Calculations on the RhPt2Zn (11-20) surface in R-3m (9.6 Å film) with r2SCAN+D3(BJ) yield a density of states within about 0.2 eV of the Fermi level of 0.866 states/eV per atom, a spin polarisation near the Fermi level of -11.31 % and a largest spin moment on one atom of 1.198 μB. Calculations on TaAlCo2Cu2 in Imm2 with EAM (force field) yield a bulk modulus of 146 GPa. With PBEsol, we obtain for a (11-20) thin film of KNaGe2As2 (about 8 Å thick) a lattice constant a of 6.611 Å, a lattice constant b of 11.88 Å, a mean distance to the nearest neighbour of 2.634 Å and a height between the outermost atoms of 7.108 Å. Calculations on Hf_Ti in Ti3Ir2Sn3 in P-62m (1 in 9) with LDA (remark: doubtful: it includes the strain energy of another functional's geometry) yield a substitution energy of -0.04 eV. With EV93, we obtain for neutral V_Sn (site 1 of 3) in HfSn3S8 in Pm (24-atom cell) a net spin moment of the cell of 0.071 μB and a largest spin moment on one atom of 0.011 μB. With PBEsol, we obtain for the MgAgF4 (001) surface in P2_1/c (8.1 Å film) a density of states within about 0.2 eV of the Fermi level of 0.703 states/eV per atom. With LDA, we obtain for a (001) thin film of Cr2ZrS4 (about 11 Å thick (on the ordered crystal's own axes), with O for the outermost S) a net moment of 0.63 μB per atom. Calculations on the (100) surface of HfNbAg in P4/nmm (6.8 Å film) with HSEsol yield a density of states within about 0.2 eV of the Fermi level of 0.758 states/eV per atom. With HISS, we obtain for the (110) surface of ScV4Ru5 in P4/mmm (6.4 Å film) (remark: doubtful: it includes the strain energy of another functional's geometry) a surface energy of 2.48 J/m². Calculations on the PdPb2 (100) surface in I4/mcm (10.3 Å film) with r²SCAN (remark: doubtful) yield a density of states within about 0.2 eV of the Fermi level of 0.609 states/eV per atom. With r2SCAN+rVV10, we obtain for the Ti2RuNi2Al5 (101) surface in P4/mmm (5.7 Å film) (remark: doubtful: it includes the strain energy of another functional's geometry) a surface energy of 2.57 J/m². With r²SCAN, we obtain for the L12 VCo3 (111) surface (8.0 Å film) (remark: doubtful) a computed band gap of 0.00 eV. Calculations on the La2NiPtO6 (010) surface in P2_1/c (5.7 Å film) with r²SCAN yield a mean distance to the nearest neighbour of 1.977 Å, a distance between the film's outermost nuclei of 4.918 Å and a shortest distance between two atoms of 1.755 Å. Calculations on a 2D sheet of ScSbSeTe2 in C2/m (1 layer) with r2SCAN+D3(BJ) yield an electron affinity of 4.19 eV. Calculations on Hf2Au2In in P42/mnm with PBEsol (remark: without LO-TO splitting) yield a top optical phonon of 183 cm⁻¹. With BLYP, we obtain for Cs3H2F in Immm a volume of 32.9 Å³ per atom.